Simulation summary

adsorbed Ag monomer on ML 1T-HfS2 by transition-state theory on r2SCAN+rVV10 (remark: this method missed its lab check on barriers; may depend on the cell and k-mesh; only a scale, as the barrier is under 3 kT) → hopping rate per path in the easiest direction at 400 °C 9.1e+10 s⁻¹
α-cristobalite SiO2(101) with 4.9 Si-CH3 per nm², etch step (*O)3Si(CH3) + HF(g) + HF(g) → (*O)2SiF(CH3) + *OH + HF(g) (HF breaking the Si-O back bond, with a second HF as the proton's relay), 1.63 nm² cell by RPBE//r2SCAN+rVV10 (remark: r2SCAN+rVV10 missed its lab check on barriers; a better way to the gas may need less; a higher saddle may lie on the way; the saddle covers only a later part of the step) → overall activation energy (maximum energy rise from any state to any later state, desorption included) 1.67 eV
reaction SiCl4* → SiCl3* + Cl* on Si-terminated IrSi(011) (axes b < a < c) precovered with 3.8 PF3 per nm², surface cell area 1.57 nm² by r2SCAN+rVV10//rev-vdW-DF2 (remark: the same calculation in rev-vdW-DF2 missed its lab check on clean surfaces' barriers) → ETS − EIS, with the adsorbed reactant as initial state 1.52 eV, TS energy vs. gas-phase reactant 1.02 eV, change in transition-state energy from the clean surface, with both energies relative to the gas 0.73 eV
Cr segregant at the Al-terminated Mo(110)/α-Al2O3(0001) coincidence interface, minimum-energy site, areal solute density 1/0.77 nm⁻², commensurate 11:4 surface cells, θ = 7.1°, ε(Al2O3) = 2.4%, -3.9% by r2SCAN meta-GGA (remark: an idealized interface, with no sites tried inside the Al2O3) → closest Cr-O separation at the solute atom 1.98 Å, closest Cr-Mo separation at the solute atom 2.60 Å, closest Cr-Al separation at the solute atom 2.71 Å, Bader partial charge of the Cr impurity atom 0.93 e, magnetic moment of the Cr solute (Hirshfeld) 2.90 Bohr magnetons, Voronoi polyhedral volume of the Cr solute atom 13.3 Å3
antipolar orthorhombic (Pbca) ZrO2 with N on 1.56% of the anion sites and Cl on 1.56% of the anion sites, relaxed lattice, Zr32O62NCl simulation cell by r2SCAN+rVV10 (remark: not checked against measurements) → minimum pseudocubic lattice parameter 5.052 Å, intermediate edge length of the pseudocubic cell 5.103 Å, longest edge of the pseudocubic cell 5.276 Å
interface-adjacent As vacancy in the Al2O3/In0.5Ga0.5As(001) heterostructure with a cation-terminated In0.5Ga0.5As surface, interface 1, upper (001) surface of In0.5Ga0.5As, cation-terminated, adjoining Al2O3: site 2.0 Å within In0.5Ga0.5As, bonded to 2 Ga + 2 In by TASK (remark: one site in one model; shallow levels aren't counted; includes a wider rearrangement of the stack) → equilibrium charge state with EF = E_VBM of In0.5Ga0.5As 1 e, stable charge q at the In0.5Ga0.5As conduction-band edge Fermi level position -1 e
SiO2 film on (11-20)-oriented 4H-SiC, C atom (bonded to 1 H at 1.09 Å and 3 Si at 1.86 Å; bonded to the added H; 2.2 Å into the 4H-SiC from the interface) at a Si vacancy with added 2 H (charge -2; 2.2 Å into the 4H-SiC from the interface) in a stack by r2SCAN ΔSCF on HSE06 geometries (remark: atoms' shifts narrowly missed their lab check; one small model of the interface) → ΔEB(C 1s) relative to the mean EB inside the 4H-SiC without the defect -1.11 eV
a Si dangling bond (backed by three Si) near the interface of Si2N2O on Si(001), 1.0 Å into the Si from interface 2, total charge 0, reaction: Si• + H2 → Si-H + H by LC-ωPBE (remark: one path at one site in one model; an end point may not be fully relaxed; the same calculation in HSE06 missed its lab check) → asymptotic reaction energy (separated reactants to separated products) 1.09 eV